First-principles data

Within the Bethe-Salpeter equation for an X-ray absorption spectrum (on r2SCAN's bands), Sr3V2O8 (R-3m) (remark: at one of O's 2 sites) is found to have a cross-section at the first peak of the O K edge by the Bethe-Salpeter equation of 2.03 Mb. SmZnPO (R-3m) was studied in HSE, where its volume equals 17.3 Å³ per atom.